First-principles data

spinel trisilicon tetranitride, P substitutional on N (P(N)) / HSE06 (remark: further charges may be stable) / ε(+4/+1) − E_v 1.19 eV / E_c − ε(+4/+1) 3.56 eV / ε(+1/0) − E_v 1.59 eV / E_c − ε(+1/0) 3.17 eV / ε(0/-1) − E_v 4.44 eV / E_c − ε(0/-1) 0.31 eV
theta-tantalum(III) nitride, dilute limit of Pd doping / r2SCAN (remark: it replaces Ta) / solution energy E_sol at solute saturation 2.81 eV / ΔV 1.0 Å³ per solute atom
luzonite-type In3GaAs4 (space group P-43m), Sn substitutional on In (Sn(In)) / r2SCAN+rVV10 with HSE06 band edges / ε(+1/0) − E_v 0.58 eV / E_c − ε(+1/0) 0.00 eV
PaS2I (space group Pmmn) / r2SCAN+rVV10 / E_exf per unit area 18.7 meV/Å² / E_exfoliation 65 meV/atom / ionization potential of the 2D sheet 6.79 eV
Mg2SeS (space group R-3m), N substitutional on S (N(S)), in the growth limit that most favours this defect / r2SCAN with HSE06 band edges (remark: further charges may be stable) / ΔH_f (E_F = E_VBM + E_g/2) 1.05 eV
(112)-oriented BaAgInGe2 surface (space group I-4m2), terminated by Ge over BaAgIn / r2SCAN / work function φ 3.77 eV
aluminium nitride (space group P42/mnm), N interstitial (N(i)) / r2SCAN with HSE06 band edges / emission FWHM at 300 K for electron capture in charge state 0 0.78 eV
AgCu2PS4 (space group Pmn21), S interstitial (S(i)) / r2SCAN with HSE06 band edges / ZPL position for hole capture by a center of charge -2 1.77 eV / d_FC (hole capture, initial charge state -2) 0.21 eV / average phonon energy ⟨ħω⟩ for hole trapping at a defect of charge -2 29 meV / lower-bound estimate of the Huang–Rhys parameter S for hole trapping in charge state -2 7.1 / classical nonradiative hole-trapping barrier (defect charge -2 before capture) 2.98 eV / vertical emission energy for radiative hole capture by the -2 state 1.56 eV
(100)-oriented La2PdGa7 surface (space group P4mm), terminated by LaGa4 over LaPdGa3 / r2SCAN / work function φ 3.94 eV
antimony thiophosphate (space group P-1) / r2SCAN+rVV10 with HSE06 band edges / p-type pinning energy E_pin(p) − E_VBM 0.47 eV / depth of the n-type pinning level below E_C 0.58 eV
alpha-Al2O3 (space group R-3c), C on Al's site next to N on O's site / PBE0 / ε(0/-2) − E_v 5.79 eV / ε(-2/-3) − E_v 7.62 eV
(101)-oriented lithium ytterbium oxide surface (space group I41/amd), terminated by Li2O2 over Yb2O / r2SCAN / local magnetic moment of the topmost Yb atoms 0.90 μB